DFT results

With r2SCAN, we obtain for a silicon atom occupying a nitrogen lattice site in GaN (net spin 0 μB at charge +5 and 1 μB at charge +4) (remark: it has rearranged away from the named sites; one charge is never the lowest (negative U); the same atoms are lower as another defect; an unsure charge correction; this method missed its lab check) a charge-state transition level (5+/4+) referenced to the VBM of 0.10 eV and a charge-state transition level (5+/4+) under the CBM of 2.26 eV.
With scalar-relativistic MP2, we obtain for an isolated pair of neutral Co and As atoms (lowest electronic state found, classical scattering by the repulsive part of the potential, by centre-of-mass energy) (remark: not checked against measurements; less sure, as one determinant describes the pair poorly; far from CCSD(T), as second order isn't enough) a momentum-transfer cross section at 100 eV of 3.55 Å².
Calculations on the Al-terminated θ-CuAl2(110) / one sheet of h-BN / Al-terminated θ-CuAl2(110) junction (listed from the bottom up, matched at 1:4:1 surface cells, strained by up to 2.2%, each crystal's close-packed rows turned from the last one's by 28° then 28°, taking the sheet's zigzag rows) with LAK + Landauer transport (remark: the same calculation in r2SCAN missed its lab check on sharp joins of pure metals; an idealized interface; may not be converged) yield an area-specific resistance of 35.0 fΩ m², a mean reflection coefficient for electrons of 96.9 % and an area-normalized Landauer conductance of 0.02771 ×10¹⁵ S/m².
With scalar-relativistic Hartree-Fock, we obtain for the Zn + As system (two neutral atoms in free space) (lowest electronic state found, relative to the separate atoms) (remark: not checked against measurements) a potential energy of interaction with the atoms 0.25 Å apart of 10097.9 eV, a potential energy of interaction with the atoms 0.3 Å apart of 6669.3 eV, a potential energy of interaction with the atoms 0.35 Å apart of 4401.7 eV, a potential energy of interaction with the atoms 0.4 Å apart of 3004.6 eV, a potential energy of interaction with the atoms 0.45 Å apart of 2139.0 eV and a potential energy of interaction with the atoms 0.5 Å apart of 1572.1 eV.